At the PBEsol level, volume diffusion of platinum in rhodium (remark: the same calculation in r2SCAN missed its lab check) shows an E(substitutional Pt) − E(most stable Pt state there) of 0.00 eV and an energy of the Pt–vacancy complex on Rh sites above the most stable Pt configuration there of 1.93 eV.